DFT results

## (10-10) NaGeSb surface in P6_3mc, no. 186, 3.5 Å film
r²SCAN results
ionization energy: 4.71 eV